Computed values

Task: estimate the DFT (r2SCAN) result for V substituting for Zr in HfZrIr6 (space group P4/mmm) (1 in 4).
Answer: density of states within about 0.4 eV of the Fermi level 0.659 states/eV per atom

Q: What does DFT (r2SCAN) give for B_Si in CdSiN2 (space group I-42d, no. 122) (site fraction 1/8)?
A: The net spin moment of the cell is 1 μB and the largest spin moment on one atom is 0.114 μB.